Simulation summary

SrSbO2Cl (Cmcm), neutral Sb vacancy, supercell size: 30 atoms; DFT-LDA; net μ_spin per cell 0.945 μ_B; largest on-site spin moment 0.059 μ_B
IrPtNi2Al4 (C2/m); HSE; cell volume per atom 13 Å^3/atom
Ti4SnPN2 (P-6m2), Nb atom occupying a Ti lattice site (site 2 of 2), 1-in-16 replacement; vdW-DF3-opt1; DOS within ~0.4 eV of E_F 0.530 states/eV per atom
CsKNiCl5 (Imm2); SevenNet-l3i5+D3(BJ) (machine-learned potential); maximum zone-centre phonon frequency ω_max of the modelled cell 338.0 cm⁻¹